{"formula": "In-Zn-O in the amorphous phase (In:Zn at. ratio 2:1)", "case": "O atom (bonded to 1 In and 3 Zn; 2.71 Å from the defect) at an O vacancy holding two H (charge 0; as two H on metals; the missing O was bonded to 1 In and 2 Zn; nearest metals Zn at 2.0 Å, In at 2.1 Å, Zn at 2.3 Å, In at 3.4 Å and In at 3.4 Å)", "xc": "r2SCAN", "remark": "not checked against measurements; a learned potential made the glass; with the core hole its sign may differ", "initial-state contribution to the O 1s binding energy shift from the average over O atoms in the defect-free film [eV]": -0.28, "initial-state oxygen 1s core-electron binding energy minus that of the same atom without the defect [eV]": 0.06}
{"formula": "titanium", "sg": "P6_3/mmc", "case": "kink in the close-packed ledges of alternating A and B character on the (0001) surface plane, non-reconstructed (-1 3 -2 18) vicinal slab, 7.2 Å kink separation, 9.0 Å terrace width, mean value for step types A and B", "xc": "LDA on rescaled PBEsol geometries", "remark": "the same calculation in r2SCAN+rVV10 missed its lab check; not converged with the slab's thickness or the k-mesh", "kink creation energy [meV]": 118, "inverse linear density of thermal kinks estimated at 25 °C with no kink–kink interaction [nm]": 15, "inverse linear density of thermal kinks estimated at 200 °C with no kink–kink interaction [nm]": 2.9, "inverse linear density of thermal kinks estimated at 400 °C with no kink–kink interaction [nm]": 1.4}
{"formula": "clean InN(000-1) with a 2×2 In-adatom reconstruction", "case": "reaction GaCH3(g) → GaCH3* (adsorption of a growth species), in-plane supercell area 1.30 nm²", "xc": "rev-vdW-DF2//r2SCAN+rVV10", "remark": "not checked against measurements; a bond of the slab itself opens", "adsorption energy E_ads (negative if bound) [eV]": -3.67}
{"formula": "Pb(SO4)2(H2O)3²⁻ ion in water solution", "case": "roughly square pyramidal, singlet, ligand bound by 2 sulfuryl O; ligand, in any protonation state: sulfate", "xc": "B3LYP-D4/C-PCM with no outer waters", "shortest bond length from Pb to the ligand's sulfuryl O [Å]": 2.502, "longest bond length from Pb to the ligand's sulfuryl O [Å]": 2.514, "r_min(Pb–O_water) [Å]": 2.462, "d_max(Pb–OH2) [Å]": 2.681}
{"formula": "a single Zn adatom on Ge(100)-(2×1), with one H on each dimer atom", "xc": "transition-state theory on PBEsol with r2SCAN+rVV10's prefactor", "remark": "the same calculation in r2SCAN+rVV10 missed its lab check on barriers", "hopping rate per path in the second easiest direction at 25 °C [s⁻¹]": 1.8e+08, "hopping rate per path in the second easiest direction at 100 °C [s⁻¹]": 1.4e+09, "hopping rate per path in the second easiest direction at 250 °C [s⁻¹]": 1.4e+10, "hopping rate per path in the second easiest direction at 400 °C [s⁻¹]": 5.2e+10}
{"formula": "α-beryllia", "case": "vacant O site next to substitutional Li on the Be site, lowest-energy configuration for each charge state", "xc": "r2SCAN", "remark": "not checked against measurements", "relaxation volume in charge state +1 with the Fermi level at the valence band maximum [Å3]": 7.1, "Ω_rel for q = +1 with E_F at the conduction-band minimum [Å3]": 15.0, "strain derivative of the defect formation energy, dE_f/dε, for biaxial tension in the (001) plane, q = +1, E_F at the VBM [meV/%]": -128, "strain sensitivity of the defect formation energy under [100] uniaxial tensile stress, signed minimum over orientations (q = +1, Fermi level at VBM) [meV/%]": -70, "strain coefficient of the formation energy (tension positive) for uniaxial loading along [100] with free lateral relaxation, most positive over orientations, charge +1, Fermi level at E_V [meV/%]": -38}
{"formula": "aqueous conversion of [Ce(C7H4O3)(H2O)6]⁺ (square antiprismatic, doublet, ligand bound by 1 carboxyl O and 1 phenolic O) to [Ce(C7H4O3)(H2O)7]⁺ (capped square antiprismatic, doublet, ligand bound by 1 carboxyl O and 1 phenolic O)", "case": "balanced by liquid water; ligand, in any protonation state: salicylate", "xc": "LC-ωPBE-D3(BJ)/SMD//B3LYP-D4 with no outer waters", "remark": "not checked against measurements", "ΔG°(25 °C) [kJ/mol]": 11.3}
{"formula": "freestanding ZnO thin film with (100) surfaces and 8 cation layers derived from the Fm-3m rocksalt structure", "case": "2×2 slab model with a 36 Å² cross section, 2 HF added to each of its two faces", "xc": "one-shot HSE06 on r2SCAN+rVV10 orbitals and geometries", "remark": "not checked against measurements; sensitive to the arrangement of H", "Δ(E_vac − E_VBM) relative to the bare film (bulk VBM, mean of the two faces) [eV]": -1.02}
{"formula": "zirconium monocarbide", "sg": "Fm-3m", "case": "tensile axis ∥ [110], all other σ_ij = 0", "xc": "PBEsol", "remark": "not checked against measurements; in r2SCAN an instability sets in before the peak", "ε_eng at peak tensile stress [%]": 30}
{"formula": "second intermediate in the aqueous cleavage of the Si-O bond of Si(OSiH3)(OH)F-OSiH3 (a cluster model of SiO2) by HF with H3PO4", "case": "3 further explicit waters, etchant at 1 mol/L, its parts already together, associative path; at this point: adduct", "xc": "B3LYP-D4/C-PCM", "Si-O bond distance (bond to the leaving group) [Å]": 1.889}
{"formula": "TS2 for Si–N bond cleavage in Si(NH2)F2–N(SiH3)2 (silicon nitride cluster model) by H2F3⁻ in water", "case": "3 further explicit waters, etchant at 1 mol/L, associative path; at this point: 2 H transfers", "xc": "B3LYP-D4/C-PCM", "Si-N bond distance (bond to the leaving group) [Å]": 1.743, "unsigned wavenumber of the imaginary mode [1/cm]": 207}
{"formula": "aluminum nitride", "case": "substitutional Zr on the Al site next to substitutional Mg on the Al site, charge +1, spin 1/2, about Cs symmetry, nucleus: Mg with 4 N at 1.99 to 2.18 Å, part of the defect, 2.18 Å from the atom with the most spin", "xc": "HSE06", "C_Q(²⁵Mg) [MHz]": 19.1, "quadrupolar asymmetry parameter η_Q": 0.33, "spin density integrated over the atom's Voronoi cell [electrons]": 0.029, "s-projected spin magnetization within the atom's PAW sphere [electrons]": -0.003, "spin-up minus spin-down p occupation in the atom's PAW sphere [electrons]": 0.008, "d-projected spin magnetization within the atom's PAW sphere [electrons]": 0.005}
{"formula": "Al(C2H5)2(CH3O) adsorbed on Al-terminated D023-ZrAl3(110)", "xc": "detailed balance with unit sticking on RPBE//rev-vdW-DF2", "remark": "the same calculation in rev-vdW-DF2 missed its lab check on binding energies; some starts fell apart, so it may be short-lived", "log10 of the rate constant for desorption in s⁻¹ at 200 °C": 10.5, "log10 of the rate constant for desorption in s⁻¹ at 300 °C": 11.9, "log10 of the rate constant for desorption in s⁻¹ at 400 °C": 12.9}
{"formula": "H-covered diamond(110)", "case": "neutral Ge atom on C's site, 1.07 nm² cell", "xc": "rev-vdW-DF2//r2SCAN+rVV10", "remark": "r2SCAN+rVV10 missed its lab check", "segregation energy to the first atomic layer from the fifth (negative values favor segregation) [eV]": -3.21, "segregation energy from the fifth to the second atomic layer (negative if favourable) [eV]": -1.16, "seg. energy (5th → 3rd atomic plane, negative if the 3rd is preferred) [eV]": -0.29, "5th-to-4th-layer segregation energy (negative if favourable) [eV]": -0.06}
{"formula": "Al at the CSL interface of Mo(110) with two graphene layers", "case": "one solute atom per 1.12 nm², matched at 16:22 surface cells, rotated by 6.2°, graphene strained by -0.1% and -2.6%", "xc": "rev-vdW-DF2", "remark": "the same calculation in r2SCAN missed its lab check; an idealized interface, with no sites tried inside the graphene", "Rice-Wang change in work of separation per solute atom, solute on the Mo fracture surface (negative if embrittling) [eV]": -0.20}
{"formula": "amorphous In-Ga-Zn oxide (In:Ga:Zn = 1:4:1)", "case": "O atom (of those within 4 Å) whose 1s level changes most at interstitial H (charge -1)", "xc": "LAK ΔSCF on r2SCAN geometries", "remark": "not checked against measurements; a learned potential made the glass; without the cell's charged background, about 0.2 eV higher per unit of positive charge; some sites include a lasting rearrangement of the glass; most sites probably have a lower form", "ΔE_B(O 1s) averaged over the 4 sites with a first coordination shell of 1 In and 2 Ga, measured from the mean O value in the film without defects [eV]": -0.53, "mean shift in O 1s core-electron binding energy (ΔCEBE) across the 4 sites whose first coordination shell is 1 In, 2 Ga and 1 Zn, measured from the O average in the defect-free film [eV]": -0.24}
{"formula": "amorphous Ti42Si8N50 with one Ti atom replaced by K", "case": "mean value over the sites sampled", "xc": "RPBE on r2SCAN geometries", "remark": "not checked against measurements; a learned potential made the glass; some hops differ from the host atom's; only 1 site gave a value; sites were chosen for an easy hop of the host's atom", "solute–vacancy binding energy for an adjacent Ti vacancy (positive = attraction) [eV]": 0.28}
{"formula": "bare Mo(110)", "case": "band of the Si-C stretch of CH3 bonded to Si (one mode per cell) at the reacting site after the step SiHMe3 → SiMe3* + H*, 1.1 nm² cell", "xc": "PBEsol", "remark": "the product may have lower forms", "bond length averaged over the stretching bonds [Å]": 1.897}
{"formula": "HfO2(-111) (monoclinic, hydroxylated, 2.3 terminal OH + 2.3 bridging OH + 2.3 H2O per nm²)", "case": "adsorbed atomic O, coverage 0.76 × 10¹⁴ cm⁻²", "xc": "r2SCAN on r2SCAN+rVV10 geometries", "adsorbate-induced vacuum level shift relative to the adsorbate-free surface [eV]": 0.04}
{"formula": "amorphous In-Zn oxide (In:Zn = 1:5)", "case": "Zn atom (bonded to 4 O; 3.59 Å from the defect) at interstitial H (charge +1; as a hydroxyl; nearest metals Zn at 2.4 Å, Zn at 2.5 Å, Zn at 2.5 Å, Zn at 2.6 Å and Zn at 2.6 Å)", "xc": "LAK on r2SCAN geometries", "remark": "such values missed their lab check; a learned potential made the glass; includes a lasting rearrangement of the glass", "nuclear quadrupole coupling constant C_Q of ⁶⁷Zn [MHz]": 12.6}
{"formula": "clean Al(100) surface", "case": "one impact of a neutral 25 eV Ar atom, 0° incidence along the surface normal, b = 1.06 Å and b = 1.96 Å for two top-layer Al atoms, T_s = 0 K, when the projectile feels the largest force", "xc": "r2SCAN", "remark": "not checked against measurements; one trajectory, not a mean", "potential energy relative to the slab at rest and the projectile at infinity [eV]": 8.89}
{"formula": "α-aluminium oxide", "case": "substitutional Zr on the Al site next to substitutional Zr on the Al site, charge -1, spin 1/2, about Ci symmetry, nucleus: O with 3 Al at 1.82 to 2.11 Å and 1 Zr at 2.15 Å, 2.15 Å from the atom with the most spin, mean of 2 alike", "xc": "PBEsol on HSE06 geometries", "a_iso(¹⁷O) [MHz]": -1.21, "anisotropic part b of the ¹⁷O hyperfine interaction (A∥ = a_iso + 2b) [MHz]": -3.90, "¹⁷O nuclear quadrupole coupling e²Qq/h [MHz]": 2.67, "spin density integrated over the atom's Voronoi cell [electrons]": 0.045}
{"formula": "low-cristobalite SiO2(101) carrying 4.9 non-geminal silanols per nm², with 2.5 HF per nm² added", "case": "one impact of a neutral 25 eV Ar atom, incidence: normal, impact parameters: 1.30 Å (O, 1.1 Å deep) and 0.26 Å (Si, 2.1 Å deep), slab temperature: 0 K, depth origin: topmost host atom, positive downward", "xc": "r2SCAN molecular dynamics", "remark": "one trajectory, not a mean", "potential energy gain after 38.7 fs [eV]": 9.46, "potential energy gain after 44.7 fs [eV]": 13.12, "potential energy gain after 80.7 fs [eV]": 13.43, "potential energy gain after 101.7 fs [eV]": 9.81, "potential energy gain after 121.2 fs [eV]": 8.98, "potential energy gain after 160.2 fs [eV]": 9.31}
{"formula": "gas-phase ion-pair formation e⁻ + RhCp(CO)(thf) → RhCp(thf)⁻ (as loosely held pieces) + CO⁺ + e⁻", "case": "thf: tetrahydrofuran", "xc": "r2SCAN-D4//ωB97X-D3(BJ)", "remark": "not checked against measurements; a ground state's spin is unsure", "E_th (thermochemical, 0 K) [eV]": 16.16}
{"formula": "bare ZrO2(001) (monoclinic, rearranged, 5.6 O replaced per nm², 2 Br added per O removed)", "case": "1.07 nm² slab cell", "xc": "r2SCAN+rVV10", "remark": "a rebuilt layer, which a real surface needn't reach", "average Bader charge, before surface modification, on surface Zr atoms that receive 2 added Br [e]": 2.61, "mean net atomic charge (Bader) after modification, surface Zr with 2 added Br neighbors [e]": 2.58, "d_bb(Zr–O), mean over intact back bonds, before modification, surface Zr bonded to 2 added Br [Å]": 2.154, "mean Zr–O back-bond length after modification, intact back bonds of surface Zr bonded to 2 added Br [Å]": 2.121}
{"formula": "one Si atom on free-standing monolayer h-BN with a vacancy cluster of one B and its three nearest neighbours", "xc": "transition-state theory on r2SCAN+rVV10", "remark": "not checked against measurements; bonds of the sheet break open; only between two bound sites, not for getting free; leaving the opening costs more; rough, by a factor of ten or more; no tunnelling", "log_10[k(25 °C)/s⁻¹] for crossing the sheet-penetration barrier from the site where it lands": -13.0, "log10 of the attempt frequency in s⁻¹ for penetrating the sheet from the landing site, 25 °C": 12.7, "log_10[k(400 °C)/s⁻¹] for crossing the sheet-penetration barrier from the site where it lands": 1.3, "log10 of the attempt frequency in s⁻¹ for penetrating the sheet from the landing site, 400 °C": 12.7}
{"formula": "hexagonal boron nitride", "case": "vacant B site next to substitutional Be on the B site, q = -1, S = 1/2, approximately C1 symmetry, experimental lattice", "xc": "PBEsol on HSE06 geometries", "total net spin on boron atoms [electrons]": 0.05, "total net spin on beryllium atoms [electrons]": 0.00, "total net spin on nitrogen atoms [electrons]": 0.95}
{"formula": "Pb_Ba at the 180° (100) domain wall in tetragonal BaTiO3", "case": "SrTiO3-clamped a and b axes, net charge 0 on the defect, crystal coordinates (0, 0, 0) in the non-polar parent cell, defect density on the wall 1 per 65 Å², wall moving as a whole flat front", "xc": "HSE06 on r2SCAN+rVV10 geometries", "remark": "not checked against measurements; the defect partly reverses its neighbours; may not be converged with the cell's length", "activation energy of the single wall step that crosses the defect, taken in the easier direction [eV]": 0.366, "domain-wall step barrier through the defect, harder direction [eV]": 0.514, "highest overall energy barrier for domain-wall motion past the defect in the easier direction [eV]": 0.515, "ΔE_barrier for the DW to pass the defect, overall, harder direction [eV]": 0.515}
{"formula": "C", "sg": "Fd-3m", "case": "Li on C's site, charge +1, spin 1, about C3v symmetry, nucleus: C with 3 C at 1.47 to 1.52 Å and 1 Li at 1.73 Å, with the most spin, mean of 3 alike", "xc": "r2SCAN on HSE06 geometries", "remark": "may be spin-contaminated", "spin density integrated over the atom's Voronoi cell [electrons]": 0.490}
{"formula": "gaseous Rh(NH3)⁻", "case": "in loosely held pieces, anion of: amminerhodium", "xc": "ωB97M-V//ωB97X-D3(BJ)", "ground-state spin multiplicity (2S + 1)": 3}
{"formula": "SiH2I adsorbed on Ni-terminated δ-Ni2Si(100) (axes b < a < c) precovered with 2.9 CH2CHCH2 per nm²", "case": "slab cell with a surface area of 1.05 nm²", "xc": "rev-vdW-DF2", "remark": "this method missed its lab check on clean surfaces; a pose with a barely broken bond is lower; an adsorbed state may be short-lived", "E_ads − E_ads(clean surface), positive if weaker [eV]": 1.09}
{"formula": "tungstic oxide", "sg": "P2_1/c", "case": "substitutional vanadium on the W site", "xc": "DD-RSH-CAM", "remark": "this charge state isn't settled", "nearest-neighbor V-O distance (charge state +3) [Å]": 1.61, "magnitude of the V displacement from its lattice site for defect charge +3 [Å]": 0.74, "nearest-neighbor V-O distance (charge state +2) [Å]": 1.61, "magnitude of the V displacement from its lattice site for defect charge +2 [Å]": 0.57, "nearest-neighbor V-O distance (charge state -1) [Å]": 1.60, "magnitude of the V displacement from its lattice site for defect charge -1 [Å]": 0.25}